* orthorhombic SnPb2SiO8 (Cmmm): HISS+SOC calculated lowest direct bandgap 2.348 eV